Calculated properties

Task: estimate the GGA-PBEsol result for a sheet of AgBiCl4 (+1% uniaxial strain along a shortest lattice vector).
Answer: resulting in-plane strain in the transverse direction -0.448 %

Q: What does GGA-PBE give for a two-dimensional (2D) nanosheet of WTaS₄ (uniaxial ε = +4.5% along the shortest lattice translation)?
A: The resulting in-plane strain in the transverse direction is -1.230 %.

Q: What does GGA-PBEsol give for a two-dimensional (2D) nanosheet of SnVSe₄ (uniaxial ΔL/L0 = -0.5% along the in-plane direction orthogonal to a shortest lattice vector)?
A: The resulting in-plane strain in the transverse direction is 0.119 %.

Task: estimate the GGA-PBEsol result for a two-dimensional (2D) nanosheet of Bi₅SbSeTe₈ (uniaxial ε = -0.75% along the shortest lattice translation).
Answer: resulting in-plane strain in the transverse direction 0.188 %

Q: What does GGA-PBEsol give for a two-dimensional (2D) nanosheet of MoW₂S₅Se (uniaxial ε = -0.5% along the shortest lattice translation)?
A: The resulting in-plane strain in the transverse direction is 0.105 %.

Q: What does GGA-PBEsol give for a sheet of MoVS4 (+0.8% uniaxial strain in its plane, at right angles to a shortest lattice vector)?
A: The resulting in-plane strain in the transverse direction is -0.190 %.

Q: What does GGA-PBE give for a two-dimensional (2D) nanosheet of ScSb₃Se₂Te₄ (uniaxial ΔL/L0 = +2.4% along the in-plane direction orthogonal to a shortest lattice vector)?
A: The resulting in-plane strain in the transverse direction is -0.356 %.

Task: estimate the GGA-PBE result for a two-dimensional (2D) nanosheet of PTeAsSe₂ (uniaxial ΔL/L0 = +1.5% along the in-plane direction orthogonal to a shortest lattice vector).
Answer: resulting in-plane strain in the transverse direction -0.196 %